Simulation summary

At the r2SCAN level, a (31-1) slab of ZrCu2Sr2Se5 in C2/m (terminated by Cu over SrSe) shows a tensile surface stress averaged over directions of 0.6 N/m.

According to r2SCAN, a (10-10) slab of hexagonal NbB2 (terminated by a half layer of Nb over B) has a tensile surface stress averaged over directions of 3.4 N/m.

At the r2SCAN+rVV10 level, the (1-10) surface of C20H26O16Zn2 in P-1 (ending in O (out of ZnC3HO2) over H, C, O, ZnC3HO (out of ZnC3HO2) and CO) shows a tensile surface stress averaged over directions of -0.1 N/m.

According to r2SCAN, the (010) surface of MgMn2Se3 in Immm (ending in MgMn2Se3 over MgMn2Se3) has a tensile surface stress averaged over directions of 1.5 N/m.

According to r2SCAN, a (100) slab of W2La2Si2C in C2/m (terminated by a half layer of C over La) has a tensile surface stress averaged over directions of 0.8 N/m.

According to r2SCAN, a (010) slab of MgBaTe2O7 in Ama2 (terminated by Ba over 2 O) has a tensile surface stress averaged over directions of -0.8 N/m.

According to r2SCAN, a (01-12) slab of Tl6TeO6 in R-3 (terminated by TlO over Tl) has a tensile surface stress averaged over directions of 0.0 N/m.

At the r2SCAN level, a (100) slab of Zn3Y in Pnma (terminated by Zn over Zn) shows a tensile surface stress averaged over directions of 0.0 N/m.

At the r2SCAN level, a (010) slab of Pd5Te in C2/m (terminated by Pd5Te over Pd5Te) shows a tensile surface stress averaged over directions of 2.0 N/m.

According to r2SCAN, a (0001) slab of Ni2LaSi in R-3m (terminated by a half layer of La over Ni) has a tensile surface stress averaged over directions of 0.3 N/m.

At the r2SCAN level, the (010) surface of Y5Ge6 in Cmmm (ending in half a plane of Y over Ge) shows a tensile surface stress averaged over directions of 0.3 N/m.

According to r2SCAN, a (111) slab of Ba3Ge5 in Cmcm (terminated by Ba over Ba and BaGe2) has a tensile surface stress averaged over directions of 0.3 N/m.